Simulation summary

When W_Sb in Sr3Ga3SbSi2O14 (space group P321, no. 150) is calculated with r2SCAN with HSE06 band edges, the (+/0) defect level above the top of the valence band is 4.32 eV, the (+/0) defect level below the bottom of the conduction band is 1.19 eV and the (0/−) defect level below the bottom of the conduction band is 0.36 eV.

When InSe(0001) (R3m) with a NbSe3(001) (P2_1/m) overlayer is calculated with r2SCAN+rVV10, the shortest nearest-neighbour distance across the interface is 3.46 Å and the interfacial dipole is 0.07 eV.

We ran r2SCAN+U on KV(SO4)2 (space group C2/m) (at 300 K) and found that its median vg (heat carriers, lowest-κ direction) is 1.5 km s⁻¹ and its median lifetime of heat-carrying phonons along the direction of lowest thermal conductivity is 2.3 ps.

We ran HSE06 on interstitial H in KZr(HPO4)(PO4) (space group P2/c) and found that its (+/−) defect level above the top of the valence band is 4.16 eV and its (+/−) defect level below the bottom of the conduction band is 2.02 eV.

When SrY2O4(001) (Pnma) with a NbAs(001) (I4_1md) overlayer is calculated with r2SCAN+rVV10, the shortest nearest-neighbour distance across the interface is 2.28 Å and the interfacial dipole is 0.76 eV.

When SrNiAuSn2 intermetallic (space group P4/nmm, no. 129) is calculated with r2SCAN, the principal EFG component Vzz at the Au site is -5.63 ×10²¹ V/m², the Au quadrupolar asymmetry parameter ηQ is 0.00, the Au quadrupolar coupling constant CQ (absolute value) is 74.5 MHz and the highest Au NQR frequency is 37.2 MHz.

When rubidium thallium vanadium chloride (Rb3TlV2Cl9) (space group C2/m, no. 12) is calculated with r2SCAN+U+rVV10 shifted to the HSE06 gap, the theoretical maximum power conversion efficiency of a 0.5 μm thick solar cell from direct absorption is 4.0 %.

When the 193Ir Mössbauer effect in Mg3IrCu intermetallic (space group Cmcm, no. 63) is calculated with r2SCAN, the Mössbauer quadrupole splitting of iridium is -0.95 mm/s, the principal EFG component Vzz at the Ir site is -6.13 ×10²¹ V/m² and the Ir quadrupolar asymmetry parameter ηQ is 0.07.

We ran r2SCAN+SOC on electrons in ZrSe5 (space group Cmcm) (remark: The undoped crystal's own electrons and holes change the coefficient by 10 μV/K or more up to 10¹⁸ per cm³ at 300 K, up to 10¹⁹ at 600 K and up to 10²⁰ at 900 K, and the second set's often at heavier doping and lower temperature too. Those values hang on the gap, and on giving electrons and holes the same relaxation time. r2SCAN usually makes a gap too narrow. HSE06 gives these bands a gap of 0.19 eV) and found that its thermoelectric power (TEP) at 300 K with doping of 1e+21 per cubic centimetre is -18 μV K⁻¹.

When MgMn3Ru3P4 (space group P-6m2) is calculated with r2SCAN+SOC, the orbital moment of Mn for c-axis magnetisation is 0.023 μ_B and the Mn orbital moment for magnetization along the a axis is 0.015 μ_B.

When the 193Ir Mössbauer effect in iridium zinc silicide (IrZn2Si) (space group P6_3/mmc, no. 194) is calculated with r2SCAN, the Mössbauer quadrupole splitting of iridium is -0.33 mm/s, the principal EFG component Vzz at the Ir site is -2.15 ×10²¹ V/m² and the Ir quadrupolar asymmetry parameter ηQ is 0.00.

We ran r2SCAN+SOC on TiFeNi2 intermetallic (space group P4/mmm, no. 123) and found that its orbital moment of Fe for c-axis magnetisation is 0.049 μ_B, its orbital moment of Ni for c-axis magnetisation is 0.019 μ_B, its Fe orbital moment for magnetization along the a axis is 0.044 μ_B and its Ni orbital moment for magnetization along the a axis is 0.018 μ_B.

We ran HSE06+SOC on ZnAl4As4Se (space group R3m) and found that its 900 K thermoelectric power (TEP) without doping is -549 μV K⁻¹.

We ran HSE06 on lithium iron bromide (Li2FeBr4) (space group Cmmm, no. 65) and found that its computed E_gap is 3.9 eV.

When gadolinium neptunium oxide (GdNpO4) (space group P4/mmm, no. 123) is calculated with r2SCAN, the energy above hull (E_hull) is 34 meV/atom.

We ran DD-RSH-CAM on Cl on Se's site in RuPSe (space group P21/c) and found that its (+/0) defect level above the top of the valence band is 0.13 eV, its (+/0) defect level below the bottom of the conduction band is 0.49 eV, its (0/−) defect level above the top of the valence band is 0.44 eV and its (0/−) defect level below the bottom of the conduction band is 0.18 eV.